When Si/C co-substituted wurtzite Al<sub>0.67</sub>Sc<sub>0.33</sub>N (8.33% of cation sites Si, 8.33% of anion sites C) (fully relaxed, single Al<sub>28</sub>Sc<sub>16</sub>Si<sub>4</sub>C<sub>4</sub>N<sub>44</sub> SQS) is calculated with GGA-PBEsol, the √(C<sub>33</sub>^D/ρ) is 8.60 km s⁻¹.
We ran LDA on Ca and Si co-doped wurtzite GaN (12.5% and 12.5% of cation sites, respectively) (fully relaxed, single Ga<sub>36</sub>Ca<sub>6</sub>Si<sub>6</sub>N<sub>48</sub> SQS) (remark: not checked against measurements) and found that its √(C<sub>33</sub>^D/ρ) is 7.80 km s⁻¹.
We ran LDA on La-doped wurtzite Ga<sub>0.75</sub>Sc<sub>0.25</sub>N with La on 16.7% of cation sites (fully relaxed, single Ga<sub>28</sub>Sc<sub>12</sub>La<sub>8</sub>N<sub>48</sub> SQS) (remark: not checked against measurements) and found that its √(C<sub>33</sub>^D/ρ) is 6.30 km s⁻¹.
We ran LDA on La-doped wurtzite Al<sub>0.83</sub>Sc<sub>0.17</sub>N with La on 2.08% of cation sites (fully relaxed, single Al<sub>39</sub>Sc<sub>8</sub>LaN<sub>48</sub> SQS) and found that its √(C<sub>33</sub>^D/ρ) is 9.34 km s⁻¹.
When wurtzite AlN with In on 8.33% of the cation sites ((0001) film at 0% biaxial strain, one quasi-random Al44In4N48 cell) is calculated with LDA (remark: not checked against measurements), the √(C<sub>33</sub>^D/ρ) is 10.14 km s⁻¹.
We ran LDA on Lu-doped wurtzite AlN with Lu on 25% of cation sites (fully relaxed, single Al<sub>36</sub>Lu<sub>12</sub>N<sub>48</sub> SQS) and found that its √(C<sub>33</sub>^D/ρ) is 7.20 km s⁻¹.
We ran GGA-PBEsol on Mg and Hf co-doped wurtzite Al<sub>0.67</sub>Sc<sub>0.33</sub>N (4.17% and 4.17% of cation sites, respectively) (fully relaxed, single Al<sub>28</sub>Sc<sub>16</sub>Hf<sub>2</sub>Mg<sub>2</sub>N<sub>48</sub> SQS) and found that its √(C<sub>33</sub>^D/ρ) is 7.76 km s⁻¹.
When In-doped wurtzite GaN with In on 16.7% of cation sites ((0001) film, -2% epitaxial strain, one Ga<sub>40</sub>In<sub>8</sub>N<sub>48</sub> SQS supercell) is calculated with LDA (remark: not checked against measurements), the √(C<sub>33</sub>^D/ρ) is 7.89 km s⁻¹.